compound & case & functional & remark & highest harmonic wavenumber of H [cm-1] & Bader charge of H [e] \\
\hline
H interstitial in an amorphous Ga-Zn mixed oxide (Ga:Zn = 1:2 by moles of metal) & charge -1, H coordinated by 2 Zn (1.60 Å, 1.76 Å), nearest-neighbour O of H at 2.60 Å & r2SCAN meta-GGA & a learned potential made the glass; this method's wavenumbers just missed their lab check & 1616 & -0.39 \\
a-InGaZnO$_{4}$ with interstitial H & q = -1, H–Zn = 1.72 Å, H–In = 1.79 Å, nearest O at 2.35 Å from H & r2SCAN meta-GGA & a learned potential made the glass; this method's wavenumbers just missed their lab check & 1815 & -0.43 \\
H interstitial in amorphous In-Ga-Sn-O (In:Ga:Sn = 4:1:1) & charge -1, H coordinated by 2 In (1.92 Å, 1.95 Å), nearest-neighbour O of H at 2.44 Å & r2SCAN meta-GGA & a learned potential made the glass; this method's wavenumbers just missed their lab check & 1485 & -0.46 \\
H interstitial in amorphous In-Ga-Zn-O (In:Ga:Zn = 2:1:3) & q = -1, H–Ga = 1.55 Å, H–Zn = 1.88 Å, nearest O at 2.42 Å from H & r2SCAN meta-GGA & a learned potential made the glass; this method's wavenumbers just missed their lab check & 2005 & -0.39 \\
H interstitial in an amorphous Ga-Zn mixed oxide (Ga:Zn = 1:1 by moles of metal) & charge -1, H coordinated by 2 Zn (1.74 Å, 1.79 Å), nearest-neighbour O of H at 2.54 Å & r2SCAN meta-GGA & a learned potential made the glass; this method's wavenumbers just missed their lab check & 1286 & -0.47 \\
O vacancy capturing one H in amorphous Ga-Zn-O (Ga:Zn = 5:1) & Ga-bound H in charge state -1, bond length 1.56 Å, min. H···O separation 2.44 Å & r2SCAN meta-GGA & a learned potential made the glass; this method's wavenumbers just missed their lab check & 1888 & -0.40 \\
H interstitial in an amorphous In-Zn mixed oxide (In:Zn = 1:1 by moles of metal) & charge -1, H coordinated by 2 In (1.88 Å, 1.98 Å), nearest-neighbour O of H at 2.46 Å & r2SCAN meta-GGA & a learned potential made the glass; this method's wavenumbers just missed their lab check & 1332 & -0.44 \\
an O vacancy holding one H in amorphous In-Ga-Zn oxide (In:Ga:Zn = 2:1:2) & charge +1, with H bonded to Ga at 1.62 Å, Zn at 1.77 Å, and 2.79 Å from the nearest O & r2SCAN meta-GGA & a learned potential made the glass; this method's wavenumbers just missed their lab check & 1751 & -0.43 \\
H interstitial in amorphous In-Ga-Zn-O (In:Ga:Zn = 2:1:1) & q = -1, H–Zn = 1.61 Å, H–In = 2.09 Å, nearest O at 2.46 Å from H & r2SCAN meta-GGA & a learned potential made the glass; this method's wavenumbers just missed their lab check & 1606 & -0.44 \\
hydrogen-occupied oxygen vacancy (one H) in a-In-Ga-Zn-O, metal atomic ratio In:Ga:Zn = 1:3:2 & q = +1, H–Ga = 1.71 Å, H–Zn = 1.72 Å, nearest O at 2.65 Å from H & r2SCAN meta-GGA & a learned potential made the glass; this method's wavenumbers just missed their lab check & 1514 & -0.46 \\
hydrogen-occupied oxygen vacancy (one H) in a-In-Ga-Zn-O, metal atomic ratio In:Ga:Zn = 1:4:1 & charge +1, H coordinated by 2 Ga (1.70 Å, 1.70 Å), nearest-neighbour O of H at 2.69 Å & r2SCAN meta-GGA & a learned potential made the glass; this method's wavenumbers just missed their lab check & 1658 & -0.46 \\
O vacancy capturing one H in amorphous In-Sn-O (In:Sn = 9:1) & q = -1, H–Sn = 1.98 Å, H–In = 2.07 Å, nearest O at 2.48 Å from H & r2SCAN meta-GGA & a learned potential made the glass; this method's wavenumbers just missed their lab check & 1137 & -0.50 \\
hydrogen-occupied oxygen vacancy (one H) in a-In-Ga-Zn-O, metal atomic ratio In:Ga:Zn = 3:1:2 & +1 charge state, H coordinated by three In (1.95, 2.14, 2.43 Å) and 2.59 Å from the closest O & r2SCAN meta-GGA & a learned potential made the glass; this method's wavenumbers just missed their lab check & 1199 & -0.50 \\
O vacancy capturing one H in amorphous In-Zn-O (In:Zn = 1:3) & Zn-bound H in charge state -1, bond length 1.58 Å, min. H···O separation 2.69 Å & r2SCAN meta-GGA & a learned potential made the glass; this method's wavenumbers just missed their lab check & 1695 & -0.45 \\
O vacancy capturing one H in amorphous In-Ga-O (In:Ga = 2:1) & +1 charge state, H coordinated by three In (1.91, 2.14, 2.40 Å) and 2.41 Å from the closest O & r2SCAN meta-GGA & a learned potential made the glass; this method's wavenumbers just missed their lab check & 1255 & -0.47 \\
O vacancy occupied by a single H atom in a-In$_{2}$O$_{3}$ & charge -1, H coordinated by 2 In (1.85 Å, 2.02 Å), nearest-neighbour O of H at 2.54 Å & r2SCAN meta-GGA & a learned potential made the glass; this method's wavenumbers just missed their lab check & 1364 & -0.48 \\
O vacancy capturing one H in amorphous In-Ga-O (In:Ga = 3:1) & charge +1, H coordinated by 2 In (1.86 Å, 1.91 Å), nearest-neighbour O of H at 2.37 Å & r2SCAN meta-GGA & a learned potential made the glass; this method's wavenumbers just missed their lab check & 1378 & -0.44 \\
O vacancy capturing one H in amorphous In-Zn-O (In:Zn = 2:1) & charge +1, H coordinated by 2 In (1.82 Å, 2.27 Å), nearest-neighbour O of H at 2.81 Å & r2SCAN meta-GGA & a learned potential made the glass; this method's wavenumbers just missed their lab check & 1466 & -0.45 \\
H interstitial in an amorphous Ga-Zn mixed oxide (Ga:Zn = 1:5 by moles of metal) & charge -1, H coordinated by 2 Zn (1.66 Å, 1.68 Å), nearest-neighbour O of H at 2.61 Å & r2SCAN meta-GGA & a learned potential made the glass; this method's wavenumbers just missed their lab check & 1388 & -0.40 \\
H interstitial in amorphous In-Ga-Zn-O (In:Ga:Zn = 3:2:1) & Ga-bound H in charge state -1, bond length 1.59 Å, min. H···O separation 2.65 Å & r2SCAN meta-GGA & a learned potential made the glass; this method's wavenumbers just missed their lab check & 1755 & -0.43 \\
H interstitial in an amorphous In-Zn mixed oxide (In:Zn = 1:2 by moles of metal) & charge -1, H coordinated by 2 Zn (1.63 Å, 1.71 Å), nearest-neighbour O of H at 2.51 Å & r2SCAN meta-GGA & a learned potential made the glass; this method's wavenumbers just missed their lab check & 1500 & -0.41 \\
H interstitial in amorphous In-Ga-Zn-O (In:Ga:Zn = 2:3:1) & charge -1, H coordinated by 2 In (1.79 Å, 2.06 Å), nearest-neighbour O of H at 2.47 Å & r2SCAN meta-GGA & a learned potential made the glass; this method's wavenumbers just missed their lab check & 1684 & -0.46 \\
hydrogen-occupied oxygen vacancy (one H) in a-In-Ga-Zn-O, metal atomic ratio In:Ga:Zn = 1:1:2 & charge state -1, H–Zn bonds 1.62 and 1.66 Å, H–In bond 2.37 Å, shortest H–O distance 2.86 Å & r2SCAN meta-GGA & a learned potential made the glass; this method's wavenumbers just missed their lab check & 1608 & -0.44 \\
hydrogen-occupied oxygen vacancy (one H) in a-In-Ga-Zn-O, metal atomic ratio In:Ga:Zn = 5:1:3 & q = +1, H–Ga = 1.72 Å, H–Zn = 1.77 Å, nearest O at 2.77 Å from H & r2SCAN meta-GGA & a learned potential made the glass; this method's wavenumbers just missed their lab check & 1436 & -0.48 \\